Calculated properties

Within TASK on r2SCAN+rVV10 geometries, 2H-MoS2 (P63/mmc) with Se on 2.08% of the S sites (7.7×10²⁰ cm⁻³) (bulk layered crystal, periodic array of neutral dopants, at the undoped r2SCAN+rVV10 lattice, no spin-orbit coupling) (remark: not checked against measurements) is found to have an energy of the conduction valley at K relative to the valley between Γ and K (undoped host) of -0.072 eV.